Q: What does DFT (r2SCAN) give for orthorhombic BaCu3O4 in Cmmm ([001] axis strained uniaxially by +1.5%)?
A: The distance from barium to the furthest atom in its first coordination sphere is 2.824 Å and the mean transverse strain ε_trans is -0.128 %.

Task: estimate the PBEsol+D3(BJ) result for C3H9ClSn in P21/m (at 2 GPa).
Answer: calculated Eg (direct) 4.843 eV

Q: What does PBEsol+DMFT give for orthorhombic Ni5Cu2Au2 in Immm (ε_biax = +1% in the (001) plane)?
A: The largest long-lived d-shell local moment in the paramagnetic state is 0.351 μ_B, the instantaneous d-shell moment (maximum over sites) is 1.020 μ_B and the quasiparticle mass enhancement is 2.424.

Task: estimate the r²SCAN-L result for orthorhombic LaPd4Al in Cmmm.
Answer: formation enthalpy -0.85 eV per atom